First-principles data

crystal	case	theory	remark	adsorbed-product state energy with respect to the isolated reactants [eV]	net reaction energy with reactants and products at infinite separation [eV]	reaction energy for desorption of the gaseous product [eV]
Ge(100)-(2×1), with one H on each dimer atom	reaction Ge-H* + Ge2H6 → Ge-GeH3* + GeH4, 1.28 nm² cell	ωB97M-V//r2SCAN+rVV10	not checked against measurements	-0.50	-0.29	0.21